Simulation summary

[DFT-r2SCAN] underdense amorphous InGaZnO4 of density 5.24 g/cm³, 96 O atoms, undefected host, quenched structure no. 1 (remark: not checked against measurements; a learned potential made the glass): width (standard deviation) of the distribution of initial-state 1s shifts over oxygen atoms = 0.33 eV, most negative initial-state O 1s XPS chemical shift from the mean binding energy = -0.74 eV, highest initial-state O 1s core-level shift (CLS) with respect to the atoms' mean binding energy = 0.74 eV
[ωB97M-V//ωB97X-D3(BJ)] gaseous PH2(vinyl), name: vinylphosphine (remark: not checked against measurements): vertical IE = 9.77 eV, first adiabatic ionization energy = 8.70 eV
[transition-state theory on r2SCAN+rVV10] non-crystalline HfO2, reaction Hf-O + CH3OH → Hf-OCH3 + H-O of one molecule with one Hf-O bond, a single bond of length 2.4 Å selected for low TS energy, target Hf bound to 6 O, departing O bound to 4 Hf at 88°, 122° and 132° from the bond (remark: not checked against measurements; a learned potential made the glass; other bonds change too; the search is unsure in glasses with a metal; the attacked bond doesn't fully break; no tunnelling or back reaction): lg k at 400 °C (rate constant k in s⁻¹, reactant molecule already beside the bond) = 6.9, log₁₀ of the pseudo-first-order rate constant per bond in s⁻¹, in equilibrium with gas at 1 bar and 400 °C = -2.8, lg k at 900 °C (rate constant k in s⁻¹, reactant molecule already beside the bond) = 9.6, log₁₀ of the pseudo-first-order rate constant per bond in s⁻¹, in equilibrium with gas at 1 bar and 900 °C = -0.3
[DFT-HSE06] ordered Hf0.5Zr0.5O2 (P2_1), La_Zr center, alloy with ordered site occupancies (remark: a charge may not be stable; not checked against measurements): emission FWHM at room temperature for electron capture in charge state 0 = 0.83 eV
[CCSD(T)//ωB97X-D3(BJ)] electron-impact fragmentation of FCO gas into the cation CF⁺ and the atomic anion O⁻ (remark: not checked against measurements): 0 K thermochemical threshold energy = 14.47 eV
[RPBE on r2SCAN+rVV10 geometries] a shorted capacitor of polar (Pca21) Hf0.5Zr0.5O2 (111) between Ru(0001) electrodes, 6 cation planes thick, ordered alloy, hcp Ru strained to fit the film, abrupt single-domain model, polarization counted from cubic fluorite, with Al in place of all the outermost cations and 1/2 O removed for each outermost cation at its top interface, polarized toward the top interface (remark: the same calculation in HSE06 missed its lab check): electron Schottky barrier height with polarization pointing away from the interface = 1.61 eV, conduction-band offset from the electrode Fermi level (P toward the interface) = 1.64 eV, p-type SBH (polarization away from the interface) = 2.55 eV, hole SBH at the interface on the head side of the polarization vector = 2.52 eV
[CCSD(T)//ωB97X-D3(BJ)] gas-phase ion-pair formation e⁻ + BMeBr → BBr⁻ + CH3⁺ + e⁻ (remark: not checked against measurements): 0 K thermochemical threshold energy = 12.34 eV
[rev-vdW-DF2] O incorporated interstitially just under the mixed Ni–Si termination of NiSi(111), axes b < a < c, 1.3 O atoms/nm², most stable site up to 2.15 Å deep (remark: this method missed its lab check on pure metals; a host atom moved far off its site; metastable, as a structure with a displaced host atom lies over 1 eV lower): absorption energy (O referenced to gas-phase H2O − H2, negative = exothermic) = 1.99 eV, energy referenced to oxygen adsorbed on the surface = 3.33 eV
[RPBE on rescaled rev-vdW-DF2 geometries] Ru(0001) with subsurface interstitial H, 9 H adatoms per cell (15.7 nm⁻²), the most weakly bound one moved to its preferred subsurface site no deeper than 2.15 Å while the rest remain adsorbed (remark: the same calculation in rev-vdW-DF2 missed its lab check on pure metals): energy referenced to hydrogen adsorbed on the surface = 0.82 eV
[transition-state theory on r2SCAN+rVV10] amorphous TiO2 with 4.1 OH per nm², reaction MoCl5 → MoCl4* + Cl* at a full inhibitor layer of aniline (bound by aniline + OH* → C6H6N* + H2O; 2.7 per nm²), 1.46 nm² cell, gas at 10 Pa (remark: not checked against measurements; its electronic state is in doubt; one patch of a glass that a learned potential made; with estimated vibrations): log10 A (s⁻¹), reaction from the adsorbed state, 400 °C = 13.2, base-10 logarithm of the unimolecular rate constant from the adsorbed state in s⁻¹ at 400 °C = 8.6
[DFT-HSE06] nitrogen incorporated in place of oxygen in an amorphous In-Zn-O network (In-to-Zn ratio of 1 to 3), O site, first-shell Zn at 1.92, 1.96, 1.99 and 2.02 Å in the undefected cell (remark: a learned potential made the glass; not checked against measurements, and a related check on crystals missed; one site in one model): transition level ε(+/−) measured from the VBM = 1.89 eV
[transition-state theory with Eckart tunneling on PBE0-D3(BJ)//ωB97X-D3(BJ)] gas-phase reaction Hf(CH3)2Cp2 + Si(OH)(NH2)3 → Hf(OSi(NH2)3)(CH3)2Cp + CpH, second reactant: a molecular model of a silanol on nitride; surface modeled: silicon nitride (remark: not checked against measurements; part of the path wasn't followed, so the barrier may be higher): log10 rate constant (cm3 molecule-1 s-1, 100 °C, high-P limit) = -23.9, log10 rate constant (cm3 molecule-1 s-1, 200 °C, high-P limit) = -22.4, log10 rate constant (cm3 molecule-1 s-1, 300 °C, high-P limit) = -21.4, log10 rate constant (cm3 molecule-1 s-1, 400 °C, high-P limit) = -20.7